DFT results

According to r2SCAN ΔSCF, a Ga atom (neighbours O at 1.84, 1.85 and 1.93 Å; H at 1.57 Å; nearest metal In at 2.98 Å; 1.57 Å from the defect) at an O vacancy holding one H (charge +1; as H on metal; the missing O was bonded to 1 In and 2 Ga; nearest metals Ga at 1.7 Å, Ga at 2.1 Å, In at 2.5 Å, Ga at 3.0 Å and Zn at 3.6 Å) in amorphous In-Ga-Zn oxide (In:Ga:Zn = 3:2:1) (remark: not checked against measurements; a learned potential made the glass; without the cell's charged background, about 0.2 eV higher per unit of positive charge) has a Ga 2p binding energy relative to the average for gallium in the defect-free film of -0.28 eV.

At the rev-vdW-DF2 level, the band of the O-H stretch of hydrogen-bonded OH bonded to Hf and Si (one mode per cell) at the reacting site before the step O-HfCl3* + glycol → O-HfCl2(OCH2CH2OH)* + HCl (earlier: HfCl4 binds at O-H and loses Cl as HCl) on α-cristobalite SiO2(101) with 4.9 single silanols per nm² (1.6 nm² cell) shows a mean length of the bonds involved in the stretch of 0.990 angstrom.

At the DD-PBE0 on HSE06 geometries level, the Si–vacancy complex (Si_Al–V_N) in aluminium nitride (AlN) (charge -3, spin 1/2, about Cs symmetry, nucleus: Al with 3 N at 1.91 to 1.93 Å and 1 Si at 2.35 Å, 2.35 Å from the atom with the most spin) (remark: the isotropic part lacks core polarization) shows a ²⁷Al isotropic hyperfine coupling constant of -28.6 MHz and a b(²⁷Al) = (A_∥ − A_iso)/2 of 1.49 MHz.

According to rev-vdW-DF2, the Rh(CH2CHCH2)(CO)2* → Rh(CH2CHCH2)(CO)* + CO* step on a mixed Al/Rh-terminated RhAl(110) slab carrying 2.0 co-adsorbed CH2CHCH2 per nm² (1.01 nm² cell) (remark: this method missed its lab check on clean surfaces' barriers) has a reaction barrier measured from the adsorbed reactant of 0.33 eV, a transition-state energy relative to the gas-phase reactant of -2.49 eV and a change in apparent activation energy relative to the clean surface, both measured from the gas phase of 0.18 eV.

According to HSE06-D3(BJ)//r2SCAN+rVV10, the reaction O-H* + TiCp(NMe2)3 → O-Ti(C5H5)(NMe2)2* + HNMe2 (first ligand exchange) on hydroxylated α-Al2O3(0001) slab carrying 15.3 bridging OH groups per square nanometre (1.37 nm² cell) (remark: not checked against measurements; includes a rearrangement after desorption; other bonds change too) has a gaseous product desorption energy of -0.73 eV.

At the DFT (PBEsol) level, an interstitial Fe atom in disilicon dinitride oxide (Si2N2O) (space group Cmc2_1, No. 36) (in the lowest form on its migration path) (remark: not checked against measurements) shows a relaxation volume in charge state +2 with the Fermi level at the valence band maximum of -14.4 Å^3 and a relaxation volume for q = +2, E_F at the CBM of 6.4 Å^3.

At the r2SCAN+rVV10 level, a single Cl adatom on bare TiC(100) (remark: this method missed its lab check on barriers) shows an activation energy for adatom hopping along the easiest direction of 0.229 eV.

According to r2SCAN meta-GGA, a Ru atom (bonded to 9 Ru at 2.56 to 2.73 Å and 1 Al at 2.60 Å; in the electrode's outer plane) in a stack of amorphous Al2O3 between Ru(0001) electrodes (remark: one small model of the interface; the stack has a lower, rebuilt form) has a net atomic charge of Ru from Bader analysis of the ground state of -0.58 e.

At the PBEsol on rescaled r2SCAN geometries level, an extra O atom in amorphous Zr41Si11N48 (mean over cells, without zero-point energy) (remark: not checked against measurements; leaves out a cell with no converged saddle; for H in metallic glasses such barriers are mostly above the measured ones; a learned potential made the glass) shows an activation energy for permeation per atom relative to triplet O2 gas of -2.33 eV.

According to HSE06 hybrid DFT, substitutional P on the S site in sphalerite (zinc monosulfide) (net spin 1 μB at charge +2 and 0 μB at charge +1) (remark: one charge is never the lowest (negative U); from an extrapolated curve; such values missed their lab check) has an E_rel (q = +2, from the q = +1 geometry) of 0.53 eV and a Huang-Rhys parameter for charge state +2, from the relaxed geometry of charge state +1 of 35.

At the r2SCAN+rVV10 level, B2H6 adsorbed on bare Pd(111) (coverage 0.95 per nm², intact) (remark: at best metastable, as a reacted form is lower in r2SCAN+rVV10) shows a shortest B-Pd bond length between adsorbate and surface of 2.35 angstrom, a shortest H-Pd bond length between adsorbate and surface of 1.77 angstrom and a largest change in boron-hydrogen bond length on adsorption of 0.084 angstrom.

According to TASK, an As vacancy with added H near the interface of Al2O3 on cation-terminated In0.5Ga0.5As(001) (7.9 Å into the In0.5Ga0.5As from interface 1, the upper cation-terminated (001) face of In0.5Ga0.5As against Al2O3) (remark: one site in one model; a metastable level in HSE06; the same calculation in HSE06 missed its lab check) has an energy of the +2/+1 transition level relative to the valence-band edge of In0.5Ga0.5As of 0.19 eV.

At the r2SCAN+rVV10 level, the etch step CH3Cl(g) → CH3 (on 3 W) + Cl (on 3 W) (CH3Cl breaking its C-Cl bond) on bare WC(0001), ending in W (0.88 nm² cell) shows a chlorine-carbon distance in the transition-state geometry, for the bond that breaks of 2.08 angstrom and a lower bound on the imaginary frequency of the transition state of 411 cm⁻¹.

According to r2SCAN+rVV10 with HSE06 band edges, substitutional Mn on the In site in In3AlAs4 (space group P-43m, No. 215) (an ordered alloy, in the growth that favours it most, with chemical potentials relative to the elements of -1.04 eV for Mn and -0.72 eV for In) (remark: the defect may not keep this charge in a larger cell; not checked against measurements) has a defect formation energy at the valence band maximum (q = +2) of 1.84 eV.

At the HSE06 (relaxed in HSE06) level, low-density a-InGaZnO4 (5.53 g/cm³) with interstitial O (at a site where it rests at charge 0 as a peroxide ion, with O bonded to In at 2.29 Å, In at 2.29 Å, and O bonded to In at 2.12 Å, In at 2.22 Å, In at 2.31 Å, Fermi level at the conduction band minimum, against ½O2) (remark: a learned potential made the glass; not checked against measurements, and a related check on crystals missed; one site in one model; a lower form exists) shows an E_f (q = -2) of -1.24 eV.

At the r2SCAN+rVV10 level, the band of the rock of CH3 bonded to N (the 2nd highest in wavenumber of 3 such; one mode per cell) at the reacting site after the step Si-H* + Mo(NtBu)2(NMe2)2 → Si-Mo(NtBu)2(NMe2)* + HNMe2 on Si(100)-(2×1) with the dangling bond of each dimer atom saturated by H (1.2 nm² cell) (remark: not checked against measurements; the product may have lower forms) shows an IR intensity per cell with the field normal to the surface of 0.3 km/mol.